{"compound": "rhombohedral Al4C3", "system": "Li-for-Al substitution (Li_Al) (site 2 of 2), sublattice concentration 1/16", "method": "SCAN", "remark": "doubtful: the moment doesn't fit the electron count, so bands are partly filled on this k-mesh", "total spin magnetic moment of the cell [Bohr magnetons]": 0.925, "maximum site-projected spin moment [Bohr magnetons]": 0.252}
{"compound": "ordered Hf0.5Zr0.5O2", "space_group": "I41md", "system": "Sc-for-Hf substitution (Sc_Hf), sublattice concentration 1/4", "method": "SCAN+rVV10", "total spin magnetic moment of the cell [Bohr magnetons]": 1}
{"compound": "scandium copper indium oxide ScCu2InO4", "space_group": "R-3m", "system": "neutral Cu antisite on the Sc site (Cu_Sc), calculated in a cell of 32 atoms", "method": "GGA-PBEsol", "remark": "doubtful", "total spin magnetic moment of the cell [Bohr magnetons]": 1.999}
{"compound": "Ti4RhCo", "space_group": "P4/mmm", "system": "neutral Co-on-Ti antisite (next to 4 Co, 1 Rh and 9 Ti), 24-atom cell", "method": "r2SCAN meta-GGA", "remark": "doubtful", "total spin magnetic moment of the cell [Bohr magnetons]": 5.809}
{"compound": "rhombohedral Mn5Al8", "system": "Na-for-Mn substitution (Na_Mn) (next to 3 Al and 9 Mn), sublattice concentration 1/10", "method": "GGA-PBEsol", "remark": "doubtful", "total spin magnetic moment of the cell [Bohr magnetons]": 16.33}
{"compound": "CaFeGaO4", "space_group": "Cmcm", "system": "neutral O vacancy (4-fold site), 28-atom cell", "method": "GGA-PBEsol", "remark": "doubtful: the moment doesn't fit the electron count, so bands are partly filled on this k-mesh", "total spin magnetic moment of the cell [Bohr magnetons]": 0.765, "maximum site-projected spin moment [Bohr magnetons]": 3.549}
{"compound": "strontium tin oxide Sr2SnO4", "space_group": "Pbam", "system": "neutral Sr monovacancy (V_Sr), calculated in a cell of 28 atoms", "method": "DFT-LDA", "total spin magnetic moment of the cell [Bohr magnetons]": 2, "maximum site-projected spin moment [Bohr magnetons]": 0.419}
{"compound": "hexagonal delafossite ScCuO2", "system": "Hg-for-Cu substitution (Hg_Cu), sublattice concentration 1/8", "method": "r2SCAN+rVV10", "total spin magnetic moment of the cell [Bohr magnetons]": 1, "maximum site-projected spin moment [Bohr magnetons]": 0.132}
{"compound": "calcium aluminum oxide CaAl2O4", "space_group": "P21/m", "system": "Sn-for-Al substitution (Sn_Al) (site 1 of 2), sublattice concentration 1/8", "method": "EV93", "total spin magnetic moment of the cell [Bohr magnetons]": 0.997, "maximum site-projected spin moment [Bohr magnetons]": 0.327}
{"compound": "Mg2SiO4", "space_group": "Cmc21", "system": "Ir-for-Mg substitution (Ir_Mg) (4-fold site), sublattice concentration 1/12", "method": "r2SCAN meta-GGA", "total spin magnetic moment of the cell [Bohr magnetons]": 1, "maximum site-projected spin moment [Bohr magnetons]": 0.574}
{"compound": "potassium bromide KBr3", "space_group": "R-3m", "system": "Se-for-Br substitution (Se_Br) (2-fold site), sublattice concentration 1/24", "method": "r2SCAN meta-GGA", "total spin magnetic moment of the cell [Bohr magnetons]": 1, "maximum site-projected spin moment [Bohr magnetons]": 0.571}
{"compound": "cadmium sulfide CdS", "space_group": "R3m", "system": "neutral Cd monovacancy (V_Cd) (site 2 of 3), calculated in a cell of 24 atoms", "method": "PBEsol+SOC", "remark": "doubtful: the moment doesn't fit the electron count, so bands are partly filled on this k-mesh", "total spin magnetic moment of the cell [Bohr magnetons]": 1.485, "maximum site-projected spin moment [Bohr magnetons]": 0.230, "maximum absolute m_orb over all atomic sites [Bohr magnetons]": 0.003}